Calculated properties

Within r2SCAN meta-GGA, the Fe3Pt2Ni (1 0 0) surface in C2/m, monoclinic (12.8 Å thick) is found to have an electron work function of 4.94 eV.

Within DFT (PBEsol), the ZrPdSb (0 0 1) surface in Pnma, orthorhombic (4.0 Å thick) is found to have an electron work function of 3.98 eV.

Within HSE06 hybrid DFT, the Hf3MnN (1 1 0) surface in Cmcm, orthorhombic (12.4 Å thick) (remark: doubtful: this k-mesh is coarse for a metal) is found to have an electron work function of 3.20 eV.

Within BLYP, a thin (101)-oriented layer of BaRu2As2 (≈8-Å-thick layer with the outermost As substituted by Sb, indices in the ordered crystal's lattice basis) is found to have an electron work function of 4.07 eV.